When neutral interstitial O in hexagonal MgFe$_{6}$P$_{4}$ in P$\bar{6}$m2 (33-atom supercell) is calculated with DFT-PBEsol, the spin polarization near E$_{F}$ is -1.95 % and the maximum local spin moment is 0.127 μ_B.

When K incorporated on the Ba sublattice in orthorhombic Ba$_{2}$TiRuO$_{6}$ in Cmmm (sublattice concentration 1/6) is calculated with DFT-HSE06, the spin polarization near E$_{F}$ is -99.82 %, the total spin magnetic moment of the cell is 7 μ_B and the maximum local spin moment is 1.486 μ_B.

We ran DFT-HSE06 on a neutral missing Si atom in tetragonal CaFe$_{2}$SiP in I4mm (25-atom supercell) and found that its spin polarization near E$_{F}$ is 3.88 % and its maximum local spin moment is 2.908 μ_B.

When Sn incorporated on the Al sublattice in normal spinel NiAl$_{2}$O$_{4}$ (sublattice concentration 1/16) is calculated with SCAN+rVV10, the spin polarization near E$_{F}$ is -100 % and the total spin magnetic moment of the cell is 15 μ_B.

We ran DFT-PBEsol on a neutral Mg vacancy (site 2 of 2) in Mg7TiH16 in Fm-3m (24-atom cell) (remark: doubtful) and found that its spin polarization near E$_{F}$ is 42.04 %.

We ran HSEsol on the (11$\bar{2}$0) hexagonal EuCdPb surface in P6$_{3}$mc (thickness t = 10.0 Å) and found that its spin polarization near E$_{F}$ is 56.08 % and its maximum local spin moment is 7.001 μ_B.

We ran DFT-PBEsol on a neutral Au-on-U antisite defect in cubic UAuCu$_{4}$ in F$\bar{4}$3m (24-atom supercell) (remark: not the ground state) and found that its spin polarization near E$_{F}$ is 58.84 %.

When Al incorporated on the Fe sublattice in tetragonal MnFePt$_{4}$Ga$_{2}$ in P4/mmm (sublattice concentration 1/4) is calculated with DFT-r2SCAN, the spin polarization near E$_{F}$ is -31.75 % and the maximum local spin moment is 4.101 μ_B.

We ran DFT-HSE06 on Ta incorporated on the Co sublattice in Heusler MnCo$_{2}$Si in Fm$\bar{3}$m (sublattice concentration 1/16) (remark: doubtful: the average over energy may be far from the value at the Fermi level itself, and can even change the other way) and found that its spin polarization near E$_{F}$ is 26.72 %.

We ran DFT-r2SCAN on a neutral H interstitial in CuFe2S3 in Pnma (24-atom cell) (remark: doubtful) and found that its spin polarization near E$_{F}$ is -2.48 %, its total spin magnetic moment of the cell is 1.919 μ_B and its maximum local spin moment is 2.786 μ_B.

We ran DFT-HSE06 on the (110) L21 MnCu$_{2}$Al surface (thickness t = 6.2 Å) (remark: doubtful) and found that its spin polarization near E$_{F}$ is -3.88 %.

When neutral interstitial Cu in tetragonal K$_{2}$WCl$_{4}$Br$_{2}$ in I4/m (36-atom supercell) is calculated with DFT-r2SCAN (remark: doubtful), the spin polarization near E$_{F}$ is 99.96 % and the total spin magnetic moment of the cell is 9 μ_B.

When the (110) tetragonal MnCo$_{5}$ surface in P4/mmm (thickness t = 10.3 Å) is calculated with DFT-r2SCAN, the spin polarization near E$_{F}$ is -60.07 % and the maximum local spin moment is 3.888 μ_B.

We ran DFT (LDA) on the (001) cubic GdP surface in Fm$\bar{3}$m (thickness t = 11.3 Å) (remark: doubtful) and found that its spin polarization near E$_{F}$ is 32.42 %.

We ran DFT-r2SCAN on a (001) slab of CoPt (thickness of about 7 Å, with substitution of the outermost Pt by Rh) and found that its spin polarization near E$_{F}$ is -66.60 % and its maximum local spin moment is 2.076 μ_B.

We ran DFT-PBEsol on the (001) monoclinic MnAu$_{2}$Ag$_{6}$ surface in C2/m (thickness t = 18.1 Å) and found that its spin polarization near E$_{F}$ is -24.97 % and its maximum local spin moment is 4.106 μ_B.

When the (11$\bar{2}$0) hexagonal Co$_{4}$PdNi surface in P$\bar{6}$m2 (thickness t = 5.1 Å) is calculated with BEEF-vdW (remark: doubtful), the spin polarization near E$_{F}$ is -77.56 %.

We ran DFT-HSE06 on the (110) tetragonal MnFe$_{2}$CoNi$_{2}$ surface in P4mm (thickness t = 6.9 Å) and found that its spin polarization near E$_{F}$ is -27.79 % and its maximum local spin moment is 4.204 μ_B.

We ran DFT-PBEsol on neutral interstitial H in tetragonal FeNi$_{7}$ in I4/mmm (32-atom supercell) (remark: doubtful: the average over energy may be far from the value at the Fermi level itself, and can even change the other way) and found that its spin polarization near E$_{F}$ is -56.77 %.

We ran DFT-PBEsol on a (110) film of Ir2ZnAl (about 13 Å thick, with Co for the outermost Ir) and found that its spin polarization near E$_{F}$ is -56.11 % and its maximum local spin moment is 1.111 μ_B.

We ran DFT-r2SCAN on the (010) orthorhombic MgMnZn$_{6}$ surface in Amm2 (thickness t = 4.1 Å) (remark: doubtful) and found that its spin polarization near E$_{F}$ is 5.58 %.

We ran DFT-r2SCAN on Hg incorporated on the In sublattice in hexagonal CoNi$_{2}$InSb in P$\bar{6}$m2 (sublattice concentration 1/6) and found that its spin polarization near E$_{F}$ is -21.40 % and its maximum local spin moment is 0.721 μ_B.

When Ti2WMn3 in P4/mmm is calculated with optB86b-vdW, the spin polarization near E$_{F}$ is -14.88 % and the maximum local spin moment is 0.439 μ_B.

When Se incorporated on the P sublattice (site 1 of 4) in triclinic CrSi$_{4}$P$_{4}$ in P1 (sublattice concentration 1/16) is calculated with DFT-r2SCAN (remark: doubtful: the average over energy may be far from the value at the Fermi level itself, and can even change the other way), the spin polarization near E$_{F}$ is -91.25 %.

When the (0001) hexagonal Co$_{3}$Pd surface in P6$_{3}$/mmc (thickness t = 8.2 Å) is calculated with HISS (remark: doubtful), the spin polarization near E$_{F}$ is 0.44 %.

When the (110) surface of TiVC in I-42d (7.3 Å film) is calculated with v2-sregTM, the spin polarization near E$_{F}$ is 24.10 % and the maximum local spin moment is 1.470 μ_B.

We ran r²SCAN+rVV10 on Co incorporated on the Pd sublattice (next to 8 Pd and 4 Sc) in tetragonal ScHfPd$_{6}$ in P4/mmm (sublattice concentration 1/24) and found that its spin polarization near E$_{F}$ is -15.86 %, its total spin magnetic moment of the cell is 1.941 μ_B and its maximum local spin moment is 1.981 μ_B.

We ran DFT-r2SCAN on a (100) film of Mg2Ru2Sn (about 10 Å thick (on the ordered crystal's own axes), with Cd for the outermost Mg) and found that its spin polarization near E$_{F}$ is -5.80 % and its maximum local spin moment is 0.856 μ_B.

We ran DFT-r2SCAN on Cr incorporated on the Cu sublattice in tetragonal Cu$_{2}$NiZnTe$_{4}$ in I$\bar{4}$2m (sublattice concentration 1/8) (remark: doubtful) and found that its spin polarization near E$_{F}$ is -14.73 % and its maximum local spin moment is 3.519 μ_B.

When a neutral Au-on-vanadium antisite defect in tetragonal VAu$_{6}$Ag in P4/mmm (32-atom supercell) is calculated with DFT-HSE06, the spin polarization near E$_{F}$ is -2.13 % and the total spin magnetic moment of the cell is 3.065 μ_B.

When Rh incorporated on the Co sublattice (next to 6 Co, 3 Ni and 3 Pd) in rhombohedral Co$_{2}$Pd$_{2}$Ni$_{3}$ in R3m (dopant: Rh, 25%) is calculated with DFT-r2SCAN, the spin polarization near E$_{F}$ is -59.61 %, the total spin magnetic moment of the cell is 12.3 μ_B and the maximum local spin moment is 2.099 μ_B.

We ran DFT-PBEsol on tetragonal MnCuFe$_{8}$Pd$_{4}$Ni$_{2}$ in I4/mmm and found that its spin polarization near E$_{F}$ is -20.03 % and its ΔE$_{mix}$ vs. P4/mmm MnFe$_{4}$Pd$_{2}$Ni and P4/mmm CuFe$_{4}$Pd$_{2}$Ni is -8.715 meV per atom.